DFT results

Pb2SBr2 (R-3m) | HISS | computed smallest direct gap: 2.299 eV